Computed values

Task: estimate the r2SCAN result for Li₂BaP₄ (Fddd, no. 70).
Answer: volume per atom 20.5 Å3/atom

Task: estimate the HSE06 result for FrOH·H₂O (Amm2, no. 38).
Answer: calculated direct band gap 5.37 eV, calculated band-gap energy (incl. SOC) 5.36 eV and calculated SOC-corrected minimum direct gap 5.36 eV

Q: What does r2SCAN give for La₁₁Zn₄Al₉ (Cmmm, no. 65)?
A: The free-carrier plasma frequency is 2.15 eV, the √⟨v_F²⟩ is 2.83 ×10⁵ m/s, the λ × ρ0 is 33.0 ×10⁻¹⁶ Ω m², the lowest free-carrier plasma energy is 1.51 eV, the max. plasma freq. is 2.87 eV and the resistivity–mean free path product along the best axis is 18.2 ×10⁻¹⁶ Ω m².

Task: estimate the r²SCAN+U result for CoPaF6 (R-3).
Answer: heat of formation -3.44 eV atom⁻¹

Task: estimate the r²SCAN+rVV10 result for C₇H₄AgNO₅ (P2₁/c, no. 14).
Answer: effective hole mass for density of states calculations 6.6 m₀, hole effective density of states (Nv) at 300 K 4.2e+20 cm^-3 and E(VB) − E(VB−1) 0.00 eV

Q: What does r2SCAN give for C15b YbCu₄In?
A: The mean atoms-in-molecules (AIM) basin volume for Yb is 14.7 Å^3, the mean atoms-in-molecules (AIM) basin volume for Cu is 14.2 Å^3 and the mean atoms-in-molecules (AIM) basin volume for In is 20.1 Å^3.

Q: What does r2SCAN give for SrLa2HfO6 (R3)?
A: The electron band mass is 0.70 m₀.

Task: estimate the GW (G0W0@r²SCAN) result for Be₂GeSiN₄ (I-4, no. 82).
Answer: calculated Eg 5.41 eV

Q: What does HSE06 give for InTa₄Te₆Se₂ (Imm2, no. 44)?
A: The calculated direct band gap is 0.75 eV.

Task: estimate the r2SCAN result for LaFeCuC (P4/nmm, no. 129).
Answer: heat of formation -0.03 eV atom⁻¹

Q: What does r²SCAN+U+rVV10 give for K₂Ni(CO₃)₂·4H₂O (P2₁/c, no. 14)?
A: The electric field gradient Vzz at K is 1.77 ×10²¹ V/m², the (Vxx − Vyy)/Vzz at the K site is 0.04, the magnitude of the K quadrupole coupling constant is 2.58 MHz, the highest NQR transition frequency for K is 1.29 MHz, the electric field gradient Vzz at Ni is 1.18 ×10²¹ V/m² and the (Vxx − Vyy)/Vzz at the Ni site is 0.72.

Task: estimate the r2SCAN result for Hf₂Pd₃ (C2/m, no. 12).
Answer: volume per atom 17.4 Å3/atom

Q: What does r2SCAN give for YRhGe (P-62m, no. 189)?
A: The unscreened Drude plasma frequency ħω_p is 4.07 eV, the minimum unscreened ħω_p over polarizations is 1.31 eV, the position of the lowest plasmon resonance is 15.54 eV, the solar absorptance of an opaque sample is 46 %, the luminous transmittance of a 10 nm thick film is 33 % and the width of the hyperbolic frequency range is 0.55 eV.

Task: estimate the r2SCAN result for CuAg₂Au (P4mm, no. 99).
Answer: free-carrier plasma frequency 8.22 eV, √⟨v_F²⟩ 12.4 ×10⁵ m/s, λ × ρ0 9.33 ×10⁻¹⁶ Ω m², lowest free-carrier plasma energy 7.99 eV, max. plasma freq. 8.33 eV and resistivity–mean free path product along the best axis 8.92 ×10⁻¹⁶ Ω m²

Q: What does r2SCAN give for Cs₂YHg₃F₁₂ (R-3m, no. 166)?
A: The density of states at the Fermi level with spin-orbit coupling is 0.19 per eV per atom.

Task: estimate the r2SCAN result for Ag₁₂ZnAl₆ (R-3, no. 148).
Answer: nearest-neighbour bond length d(Ag–Al) 2.77 angstrom and nearest-neighbour bond length d(Ag–Zn) 2.86 angstrom